DFT results

DFT (r2SCAN) gives orthorhombic Be$_5$O$_4$F$_2$ in Amm2 an elastic shear modulus of 89 GPa and a Young modulus of 226 GPa.
DFT (r2SCAN) gives orthorhombic Mn$_2$Fe$_2$AsS in Cmcm an elastic shear modulus of 47 GPa and a Young modulus of 121 GPa.
DFT (r2SCAN) gives Hf2Be2C3 in R-3m an elastic shear modulus of 207 GPa and a Young modulus of 477 GPa.
r2SCAN+rVV10 predicts that Zn3As2 in I41/acd has an elastic shear modulus of 32 GPa and a Young modulus of 83 GPa. Experimentally, Zn3As2 (phase not stated) has a Young's modulus of 62.3 GPa (polycrystal, ultrasonic wave velocities).
DFT (r2SCAN) predicts that rhombohedral Sn$_4$Sb in R$\bar{3}$m has an elastic shear modulus of 24 GPa and a Young modulus of 61 GPa.
r2SCAN+D4 predicts that trigonal Cd$_2$Te$_3$I$_4$ in P$\bar{3}$m1 has an elastic shear modulus of 9 GPa and a Young modulus of 24 GPa.
DFT (r2SCAN) gives triclinic Rb$_4$TeO$_5$ in P$\bar{1}$ an elastic shear modulus of 20 GPa and a Young modulus of 51 GPa.
DFT (r2SCAN) predicts that monoclinic Nd$_3$Ni$_2$TaO$_9$ in P2$_1$/c has an elastic shear modulus of 74 GPa and a Young modulus of 194 GPa.
r2SCAN+rVV10 gives triclinic CuIn$_3$Se$_5$ in P1 an elastic shear modulus of 19 GPa and a Young modulus of 48 GPa.
r2SCAN+rVV10 predicts that RhPtSb in Pnma has an elastic shear modulus of 42 GPa and a Young modulus of 116 GPa.
r2SCAN+rVV10 gives trigonal Nb(BO$_3$)(TeO$_3$) in P3 an elastic shear modulus of 46 GPa and a Young modulus of 106 GPa.
DFT (r2SCAN) gives hexagonal Sc$_4$Zr$_5$ in P6/mmm an elastic shear modulus of 51 GPa and a Young modulus of 125 GPa.
r2SCAN+rVV10 gives orthorhombic Cs$_2$CdTe$_2$ in Ibam an elastic shear modulus of 5 GPa and a Young modulus of 13 GPa.
DFT (r2SCAN) predicts that rhombohedral CaPrNiAlO$_6$ in R3 has an elastic shear modulus of 70 GPa and a Young modulus of 189 GPa.
DFT (r2SCAN) predicts that orthorhombic TmCoC$_2$ in Amm2 has an elastic shear modulus of 108.2 GPa and a Young modulus of 273 GPa.
r2SCAN+rVV10 gives hexagonal RbAg$_2$ in P6/mmm an elastic shear modulus of 10 GPa and a Young modulus of 27 GPa.
DFT (r2SCAN) predicts that rhombohedral TlBiTiSnO$_6$ in R3m has an elastic shear modulus of 50 GPa and a Young modulus of 128 GPa.
DFT (r2SCAN) gives monoclinic Na$_2$CuAl$_3$Se$_6$ in C2/c an elastic shear modulus of 17 GPa and a Young modulus of 43 GPa.
r2SCAN+U+rVV10 gives K2Co2O5 in Cmce an elastic shear modulus of 13 GPa and a Young modulus of 35 GPa.
DFT (r2SCAN) gives orthorhombic LiAg$_2$Sb in Cmcm an elastic shear modulus of 26 GPa and a Young modulus of 68 GPa.
DFT (r2SCAN) predicts that B2 LuIr has an elastic shear modulus of 43 GPa and a Young modulus of 119 GPa.
DFT (r2SCAN) gives Cu3Al4Si4 in Ibam an elastic shear modulus of 44 GPa and a Young modulus of 116 GPa.
r2SCAN+rVV10 predicts that monoclinic B$_4$O$_3$N$_2$ in C2/c has an elastic shear modulus of 66 GPa and a Young modulus of 160 GPa.
DFT (r2SCAN) gives antiperovskite Li$_3$HTe an elastic shear modulus of 33 GPa and a Young modulus of 75 GPa.
DFT (PBEsol) gives tetragonal Cd$_3$InS$_4$ in I$\bar{4}$2m an elastic shear modulus of 11 GPa and a Young modulus of 30 GPa.
DFT (r2SCAN) predicts that hexagonal Hf$_3$Ti$_2$PbB$_8$ in P$\bar{6}$m2 has an elastic shear modulus of 171 GPa and a Young modulus of 402 GPa.
DFT (r2SCAN) predicts that Sn4Bi in R-3m has an elastic shear modulus of 22 GPa and a Young modulus of 57 GPa.
DFT (r2SCAN) predicts that Be3Si3O6N2 in R3 has an elastic shear modulus of 107 GPa and a Young modulus of 269 GPa.
DFT (r2SCAN) predicts that tetragonal Li$_2$CoGa in I$\bar{4}$m2 has an elastic shear modulus of 38 GPa and a Young modulus of 95 GPa.
DFT (r2SCAN) predicts that hexagonal CaBeGe in P$\bar{6}$m2 has an elastic shear modulus of 51 GPa and a Young modulus of 120 GPa.
DFT (r2SCAN) gives monoclinic Ir$_4$Si$_5$ in P2$_1$/m an elastic shear modulus of 108 GPa and a Young modulus of 277 GPa.
DFT (r2SCAN) gives orthorhombic Ac$_4$AsS$_3$ in Cmmm an elastic shear modulus of 39 GPa and a Young modulus of 100 GPa.